Calculated properties

When ordered CdI1.5Cl1.5 (No. 5) is calculated with AM05 (remark: doubtful: it includes the strain energy of another functional's geometry), the CdI3–CdCl3 mixing energy (C2 endmembers as reference) is -47.76 meV per atom.